Computed values

With SCAN, we obtain for Fe in Fm-3m (remark: doubtful) a density of states within about 0.2 eV of the Fermi level of 1.522 states/eV per atom and a mean Fermi velocity of 3.868 10⁵ m/s. With PBEsol, we obtain for a (11-20) slab of Al2InSrSb in P3m1 (film thickness 6.8 Å) (remark: doubtful) a density of states within about 0.2 eV of the Fermi level of 0.481 states/eV per atom. Calculations on a (001) thin film of PdGe (ca. 10 Å thick, outermost germanium exchanged for silicon) with WC (remark: doubtful) yield a density of states within about 0.2 eV of the Fermi level of 0.556 states/eV per atom. Calculations on a (100) slab of PbSi4Ge5 in I-4m2 (film thickness 4.1 Å) with PBE yield a density of states within about 0.2 eV of the Fermi level of 0.362 states/eV per atom. With WC, we obtain for a (11-20) slab of AgMg in R-3m (film thickness 8.9 Å) a density of states within about 0.2 eV of the Fermi level of 0.368 states/eV per atom. Calculations on a (010) slab of PdCo4 in Immm (film thickness 5.3 Å) with PBE yield a density of states within about 0.2 eV of the Fermi level of 1.444 states/eV per atom, a spin polarisation near the Fermi level of -77.12 % and a largest spin moment on one atom of 1.906 μB. Calculations on Ni2RuSi6 in Immm with PBE yield a density of states within about 0.2 eV of the Fermi level of 0.236 states/eV per atom. Calculations on a (001) thin film of In (ca. 7 Å thick, outermost indium exchanged for silver) with PBEsol yield a density of states within about 0.2 eV of the Fermi level of 0.309 states/eV per atom. With PBE, we obtain for ZnCuSSe in P3m1 a density of states within about 0.2 eV of the Fermi level of 0.485 states/eV per atom and a mean Fermi velocity of 3.853 10⁵ m/s. With r²SCAN, we obtain for a (100) slab of NiCo2Si6 in I4/mmm (film thickness 5.7 Å) a density of states within about 0.2 eV of the Fermi level of 0.497 states/eV per atom. With PBEsol, we obtain for CuO in P6_3mc a density of states within about 0.2 eV of the Fermi level of 1.117 states/eV per atom and a mean Fermi velocity of 2.398 10⁵ m/s. With PBE, we obtain for the (001) surface of SrCuO2 in Cmcm (6.0 Å film) a density of states within about 0.2 eV of the Fermi level of 0.727 states/eV per atom. Calculations on a (101) slab of Sn2Co in I4/mcm (film thickness 4.1 Å) with PBE yield a density of states within about 0.2 eV of the Fermi level of 1.030 states/eV per atom. With LDA, we obtain for a (110) film of YCu (about 7 Å thick) a density of states within about 0.2 eV of the Fermi level of 0.883 states/eV per atom. Calculations on a (11-20) slab of delafossite CoPdO2 in R-3m (film thickness 7.0 Å) with PBEsol yield a density of states within about 0.2 eV of the Fermi level of 0.540 states/eV per atom. With r²SCAN, we obtain for a sheet of TiSnS4 in P2/m (4 layers) (remark: doubtful) a density of states within about 0.2 eV of the Fermi level of 0.097 states/eV per atom. Calculations on a (11-20) slab of Sn2PdAu in P-3m1 (film thickness 8.5 Å) with PBEsol yield a density of states within about 0.2 eV of the Fermi level of 0.545 states/eV per atom. Calculations on a sheet of AlVTe4 in P2/m (1 layer) with PBE+D3(BJ) yield a density of states within about 0.2 eV of the Fermi level of 0.596 states/eV per atom and a spin polarisation near the Fermi level of 50.63 %. With PBE+D3(BJ), we obtain for a sheet of AlVSe2Te2 in Pm (2 layers) a density of states within about 0.2 eV of the Fermi level of 0.480 states/eV per atom and a largest spin moment on one atom of 0.972 μB. With PBE, we obtain for a (010) slab of Co2Rh in Immm (film thickness 3.6 Å) a density of states within about 0.2 eV of the Fermi level of 1.267 states/eV per atom, a spin polarisation near the Fermi level of -53.63 % and a largest spin moment on one atom of 1.929 μB. Calculations on W2NbS5Se in Cm with PBE+D3(BJ) yield a density of states within about 0.2 eV of the Fermi level of 0.360 states/eV per atom. Calculations on a (110) slab of PtSn4-type Sn4Ir (film thickness 11.3 Å) with WC yield a density of states within about 0.2 eV of the Fermi level of 0.405 states/eV per atom. Calculations on AlCo2Cr in Fm-3m with optB86b-vdW yield a density of states within about 0.2 eV of the Fermi level of 0.987 states/eV per atom, a mean Fermi velocity of 1.244 10⁵ m/s, a spin polarisation near the Fermi level of 99.57 % and a largest spin moment on one atom of 1.496 μB. With WC, we obtain for a (100) slab of B19 IrMo in Pmma (film thickness 13.4 Å) a density of states within about 0.2 eV of the Fermi level of 0.781 states/eV per atom.